Simulation summary

DD-PBE0 on HSE06 geometries predicts that Nb on Si's site in zinc-blende SiGe [F-43m] (an ordered alloy, charge -1, spin 1, about Td symmetry, nucleus: Nb with 4 Ge at 2.53 Å, part of the defect and with the most spin) (remark: transition-metal guests' couplings missed their lab check; the orbital term is left out, and may be large) has an axial part (A∥ − A_iso)/2 of the niobium-93 hyperfine tensor of 0.00 MHz.
DFT-HSE06 predicts that an Al–W defect pair (Al(Zr)–W(Hf)) in ordered Hf0.5Zr0.5O2 [Pc] (alloy with ordered site occupancies, energetically preferred defect structure taken separately for each charge) (remark: it may have changed its form; not checked against measurements) has a formation energy change ΔE_form at the VBM for defect charge +1 and a +1.5% hydrostatic change in cell volume of 100 meV and a ΔE_form (+2% biaxial strain, (001) plane, q = +1, E_F at VBM) of -77 meV.
DFT-HSE06 gives an O atom (bonded to 3 Al at 1.72 to 1.87 Å; 3.0 Å from the defect's centre; 2.9 Å into the amorphous Al2O3 from the interface at the Ga face (0001) of GaN) at interstitial H (charge -1; 4.2 Å into the amorphous Al2O3 from the interface at the Ga face (0001) of GaN) in a stack of Al2O3 layer on the (0001) surface of GaN (remark: one small model of the interface; the glass has partly ordered) a ground-state IAO charge of O of -0.91 e.
ωB97X-D3(BJ) gives the transition state of the gas-phase protolysis Ni(dmap)2 + N2H4 → Ni(NH2NH)(dmap) + Hdmap (singlet path; Hdmap: 1-dimethylamino-2-propanol, dmap: 1-dimethylamino-2-propoxide) (remark: spin-contaminated) a breaking Ni–O bond length of 1.96 Å, an order of the breaking nickel-oxygen bond from Mayer analysis of 0.53, a breaking H–N bond length of 1.40 Å, an order of the breaking hydrogen-nitrogen bond from Mayer analysis of 0.34, a Ni-N distance (forming bond) of 1.94 Å and a Mayer bond order of the developing nickel–nitrogen bond of 0.68.
optB88-vdW//rev-vdW-DF2 gives the deposition reaction TiF4 + 4 SiCl4 + 8 H2 → TiSi2 + 2 SiF2 + 16 HCl (solid TiSi2, all other species gaseous) (remark: this method missed its lab check, putting depositions too far uphill) an electronic energy change of the reaction, ΔE of 14.93 eV, a free energy change of the reaction at 200 °C, 1 bar of each gas of 10.79 eV, a free energy change of the reaction at 300 °C, 1 bar of each gas of 9.94 eV and a free energy change of the reaction at 400 °C, 1 bar of each gas of 9.10 eV.
TASK gives an O vacancy with added N near the interface of amorphous Al2O3 on amorphous InGaZnO4 (2.5 Å into the amorphous InGaZnO4 from interface 2) (remark: one site in one model; the glass itself may hold the carrier; the defect moves or rebonds away from this site; an unsure charge correction; the same calculation in HSE06 missed its lab check) a Fermi level above the amorphous InGaZnO4 VBM at which charge states +5 and +4 have equal formation energy of 0.65 eV.
B3LYP-D4/C-PCM predicts that the third transition state in the aqueous cleavage of the Si-O bond of Si(OH)2F-OSiH3 (a cluster model of SiO2) by water (6 further explicit waters, in pure water, associative path; at this point: H transfer) has a distance between the central Si and the leaving O of 1.866 Å and an imaginary frequency magnitude of 443 1/cm.
harmonic transition-state theory on r2SCAN+rVV10//rev-vdW-DF2 gives the reaction Ti(CH3)Cl3* → Ti(CH2)Cl3* + H* on Al-terminated γ-TiAl(110) precovered with 8.8 Cl per nm² (1.37 nm² surface supercell) (remark: the same calculation in rev-vdW-DF2 missed its lab check on clean surfaces' barriers; the layer has a lower arrangement that the search missed; the surface itself rearranges; counts from the reactant's rearranged layer; the search may have missed a lower arrangement of the layer; may include a further rebuilding of the surface; the layer is metastable; the slab's lower magnetic state isn't used; may be too fast, as any rise to the separated fragments isn't counted) a log10 of the reactive sticking coefficient at 300 °C, neglecting site blocking by the layer of -10.8.
r2SCAN molecular dynamics gives the oxygen recoil atom in HfO2 (baddeleyite-type monoclinic phase with a < b < c and β = 99°, 192-atom cell, T = 0 K, primary knock-on atom bonded to 3 Hf, launched ~3° off [010] and 40° from head-on with a bonded neighbour, aimed to miss the O atom 2.5 Å ahead by 1.2 Å) (remark: this method missed its lab check in oxides; from the kinematics of one head-on collision with a free atom) a kinematic threshold energy E_th of incident Xe ions for any lasting lattice damage of 55.8 eV and a minimum electron kinetic energy to reach the recoil threshold for any residual lattice damage of 139 keV.
ωB97M-V//PBE0-D3(BJ) predicts that the gas-phase reaction ZnCl2(AsH3) → ZnCl2 + AsH3 (remark: not checked against measurements) has a reaction Gibbs free energy at 298 K and 1 bar of -4 kJ/mol and a reaction Gibbs free energy at 500 K and 1 bar of -27 kJ/mol.
PBE0-D3(BJ)//ωB97X-D3(BJ) gives the gas-phase protolysis Sc(Me-amd)3 + HCl → Sc(Me-amd)2Cl + HMe-amd (HMe-amd: N,N'-dimethylacetamidine, Me-amd: N,N'-dimethylacetamidinate) (remark: the same calculation in ωB97M-V missed its lab check on transition metals' reaction enthalpies) a H(products) − H(reactants) at 298 K of -51.4 kJ/mol.
HSE06 + a hydrogenic model with r2SCAN's band mass gives an Ir atom occupying a Pb lattice site (Ir(Pb)) in B1 PbSe (remark: spin-orbit coupling matters here, and is left out; less sure for a partly filled d or f shell; this method missed its lab check) a (+/0) CTL above the VBM of 0.72 eV and a (+/0) CTL below the CBM of 0.00 eV.